Computed values

## a-In-Zn-O (cation ratio In:Zn = 1:5), 13 O atoms (those within 4 Å of the defect) at an O vacancy (charge +2; the missing O was bonded to 4 Zn; nearest metals Zn at 2.1 Å, Zn at 2.4 Å, Zn at 2.5 Å, Zn at 3.1 Å and Zn at 3.2 Å)
r2SCAN results
remark: not checked against measurements; a learned potential made the glass; includes a lasting rearrangement of the glass; without the cell's charged background, about 0.2 eV higher per unit of positive charge
average initial-state O 1s core-level binding energy shift relative to the same atoms in the defect-free structure: 0.16 eV